First-principles data

formula, symmetry, case, method, remark, result
AgBe4LiNa2Sb4, C2/m, -, AK13, -, mh* (harmonic average over directions) 0.459 m_e
AlAs2B, P-4m2, under biaxial strain of +1.5% in the (001) plane, RS-DDH, -, calculated band gap 1.1 eV
RbLi2ScSb2, P-3m1, -, DFT-LDA, -, min. optical phonon freq. at Γ (imag. as negative) 67.97 cm^-1
InLuSe2, Cm, -, r²SCAN0, -, atomic volume 28 Å^3/atom
AgAuInPd, I-4m2, under biaxial strain of -3.6% in the (100) plane, SevenNet-0 (machine-learned potential), without LO-TO splitting, top zone-centre optical mode 148 cm^-1
InO4V-V, -, under biaxial strain of -1.5% in the (001) plane, HSE, -, calculated direct band gap 3.031 eV
Cl2CsF2In, P4/mmm, -, RS-DDH, -, calculated band gap 6.7 eV
Mg5S3SeTe, Imm2, "[100], [010] shear strain component = +4.5%", PET-OMat-S+D3(BJ) (machine-learned potential), -, strain energy 1.687 meV atom⁻¹; shearing stress (τ) 0.485 GPa
InGa5As6, P31m, -, SCAN+rVV10, -, atomic volume 23 Å^3/atom
N2SiTi3, P63/mmc, -, r²SCAN+SOC, -, formation energy from the elements -1.5 eV per atom
F2LaS2Sb, Pmn21, -, r²SCAN+D3(BJ), -, average electron effective mass 0.60 m_e
Cu2In2SbSn, P-4m2, -, MACE-MPA-0 (machine-learned potential), -, Hill-averaged shear modulus GH 13.03 GPa; polycrystalline Young's modulus (Hill) 36.20 GPa; elastic stiffness coefficient c11 71.77 GPa; elastic stiffness coefficient c12 55.08 GPa; elastic stiffness coefficient c13 40.66 GPa; elastic stiffness coefficient c33 76.76 GPa
Cd5Se6Zn, P3m1, -, GW (G0W0 from r²SCAN), -, calculated band gap 1.5 eV
HfTiCu, P4/nmm, -, DFT-LDA, -, calculated band gap 0.0 eV
Al2As3In, I-4m2, -, GGA-PBEsol, -, bulk modulus K 66 GPa
Al3Ru4Ti, P4/mmm, -, GGA-PBEsol, -, min. optical phonon freq. at Γ (imag. as negative) 131.8 cm^-1; basal-plane resistivity due to electron-phonon scattering at 300 K 12.35 μΩ cm; ρph(300 K) along c 12.48 μΩ cm; dimensionless electron–phonon coupling λel-ph 0.329; electronic mean free path at T = 300 K 7.583 nm
GeLi2MgTe4, I-4, under biaxial strain of +1% in the (001) plane, r²SCAN, -, atomic volume 32 Å^3/atom
CoHfNiSi3, R3m, -, HSE, -, density of electronic states g(E) within roughly 0.2 eV on either side of the Fermi level 0.257 states/eV per atom
ZrRuCu2, P4/mmm, -, PET-OMat-S (machine-learned potential), without LO-TO splitting, top zone-centre optical mode 229 cm^-1
Si2Sn, Imma, under biaxial strain of -1.5% in the (001) plane, GGA-PBEsol, -, density of electronic states g(E) within roughly 0.2 eV on either side of the Fermi level 0.172 states/eV per atom; strain energy 3.542 meV atom⁻¹; direction-averaged in-plane stress σip (positive for tension) -1.431 GPa
InN4Sc2Y, Pmm2, -, GGA-PBEsol, -, transverse sound velocity vt of the polycrystalline aggregate 4.591 km/s; Debye temperature derived from elastic moduli 655.9 K
ZrAgAu4, F-43m, on the lattice of ZrAgCu4, HSE, -, min. optical phonon freq. at Γ (imag. as negative) -70.78 cm^-1
AuZn5, P-62m, under biaxial strain of -1% in the (0001) plane, DFT-LDA, -, calculated band gap 0.0 eV
Ga3Si5Ti4, Cm, -, r²SCAN, -, calculated band gap 0.0 eV